Task: estimate the r2SCAN meta-GGA result for monolayer SiS (SnS type) (zero-polarization structure, full cell relaxation) (remark: not checked against measurements; the gap closes away from the polar form, so it's sensitive to the k-mesh; the gap closes, so it's sensitive to the k-mesh).
Answer: energy relative to the polar form 581.74 meV per 4-atom cell

Q: What does r2SCAN meta-GGA give for Janus monolayer SnGeSe2 of SnS type with Ge–Se in the top sublayer and Sn–Se in the bottom sublayer (with the ferroelectric distortion removed, ferroelectric-phase lattice kept) (remark: not checked against measurements)?
A: The energy relative to the polar form is 483.58 meV per 4-atom cell.

Task: estimate the DFT (PBEsol) result for the SnS-type monolayer Si2STe with Si and S in the upper half and Si and Te in the lower half (in a form that is relaxed from a start with the two planes slid opposite ways, and the metals close together between the chalcogens, on the polar form's lattice) (remark: not checked against measurements; the gap closes away from the polar form, so it's sensitive to the k-mesh; the gap closes, so it's sensitive to the k-mesh).
Answer: energy relative to the polar form -786.46 meV per 4-atom cell

Q: What does r2SCAN meta-GGA give for an SnS-type monolayer of Si2SSe (Si and S above, Si and Se below) (in a form that is relaxed from a start with the two planes slid opposite ways, and the metals close together between the chalcogens, on the polar form's lattice) (remark: not checked against measurements; the gap closes away from the polar form, so it's sensitive to the k-mesh; the gap closes, so it's sensitive to the k-mesh)?
A: The energy relative to the polar form is -381.38 meV per 4-atom cell.